LAK on r²SCAN geometries gives a Zn atom (bonded to 4 O at 1.93 to 2.10 Å) in InGaZnO4 with an amorphous structure (pristine structure from quench run 4) (remark: such values missed their lab check; a learned potential made the glass) a ⁶⁷Zn NMR quadrupolar coupling parameter C_Q of -17.8 MHz.